{"compound": "Ba-Hg compound BaHg₂", "space_group": "Imma", "system": "(110) surface, 6.5 Å film", "method": "BEEF-vdW", "remark": "doubtful: it includes the strain energy of another functional's geometry", "specific surface energy [J/m^2]": 0.44}
{"compound": "PdTe₅ (palladium telluride)", "space_group": "P2/m", "system": "(100) surface, 20.3 Å film", "method": "HSE", "remark": "doubtful: it includes the strain energy of another functional's geometry", "specific surface energy [J/m^2]": 0.27}
{"compound": "Zr3Co2Cu3", "space_group": "P-62m", "system": "(10-10) surface, 5.7 Å film", "method": "MACE-MPA-0 (machine-learned potential)", "specific surface energy [J/m^2]": 2.10}
{"compound": "CuZnAs", "space_group": "F-43m", "system": "(110) surface, 4.1 Å film", "method": "GGA-PBEsol", "specific surface energy [J/m^2]": 0.66}
{"compound": "Sc-Au-Cu-Ga compound Sc₄Au₂CuGa", "space_group": "R3̄m", "system": "(112̄0) surface, 9.4 Å film", "method": "HSE12s", "remark": "doubtful: it includes the strain energy of another functional's geometry", "specific surface energy [J/m^2]": 1.26}
{"compound": "Cs3VO2S2", "space_group": "Imm2", "system": "(100) surface, 9.8 Å film", "method": "r²SCAN", "remark": "doubtful: the cells may differ in a second way, such as a distortion that only some of them made, so their differences needn't come from the stated change", "specific surface energy [J/m^2]": 0.12}
{"compound": "Ca5PdAg4", "space_group": "P4/mmm", "system": "(101) surface, 3.5 Å film", "method": "HISS", "remark": "doubtful: it includes the strain energy of another functional's geometry", "specific surface energy [J/m^2]": 0.77}
{"compound": "CaTi₂WO₈ (calcium titanium tungsten oxide)", "space_group": "C2/m", "system": "(110) surface, 14.1 Å film", "method": "LDA+U", "remark": "doubtful: it includes the strain energy of another functional's geometry", "specific surface energy [J/m^2]": 1.17}
{"compound": "ThAsS(101) surface", "space_group": "P4/nmm", "system": "7.2 Å film", "method": "PET-OMat-S (machine-learned potential)", "specific surface energy [J/m^2]": 0.78}
{"compound": "Ta-Mo compound Ta₅Mo₄", "space_group": "I4/mmm", "system": "(100) surface, 14.5 Å film", "method": "PET-OMat-S (machine-learned potential)", "specific surface energy [J/m^2]": 3.26}
{"compound": "Ir-Ga-Al compound IrGaAl₄", "space_group": "I4₁/amd", "system": "(010) surface, 6.3 Å film", "method": "r²SCAN", "specific surface energy [J/m^2]": 1.44}
{"compound": "Sc-Ru-Ag compound Sc₃RuAg₂", "space_group": "P4/mmm", "system": "(110) surface, 4.6 Å film", "method": "AM05", "remark": "doubtful: it includes the strain energy of another functional's geometry", "specific surface energy [J/m^2]": 1.49}
{"compound": "Fe₅Al₄Si (iron aluminum silicide)", "space_group": "P4/mmm", "system": "(101) surface, 5.5 Å film", "method": "GGA-PBEsol", "specific surface energy [J/m^2]": 2.59}
{"compound": "Sr₂PtH₆ (strontium platinum hydride)", "space_group": "Cmce", "system": "(110) surface, 10.2 Å film", "method": "PET-MAD-S 1.6 (machine-learned potential)", "specific surface energy [J/m^2]": 0.67}
{"compound": "Sc₄InSnC₂ (scandium indium tin carbide)", "space_group": "P6̄m2", "system": "(112̄0) surface, 6.6 Å film", "method": "GGA-PBEsol", "specific surface energy [J/m^2]": 1.51}
{"compound": "TiVAs", "space_group": "P4/nmm", "system": "(100) surface, 8.9 Å film", "method": "HSE", "remark": "doubtful: it includes the strain energy of another functional's geometry", "specific surface energy [J/m^2]": 2.18}